Simulation summary

[HISS + transition-state theory with a kT/h prefactor] SiO2 on Si(001) (model 2), Si dangling bond (backed by three Si, a model of the Pb1 centre) near the interface, 1.1 Å into the Si from interface 2, total charge 0, reaction: Si-H → H in one of that atom's back bonds (remark: one path at one site in one model; the bonds that change differ from those named; an end point may not be fully relaxed; more than one step, with one saddle converged; the same calculation in HSE06 missed its lab check): common logarithm of the forward rate coefficient in s⁻¹, with zero-point correction, at 125 °C = -12.7, common logarithm of the forward rate coefficient in s⁻¹, with zero-point correction, at 400 °C = -2.0, log10 of the backward rate constant in s⁻¹, including ZPE correction, at 125 °C = 6.6, log10 of the backward rate constant in s⁻¹, including ZPE correction, at 400 °C = 9.4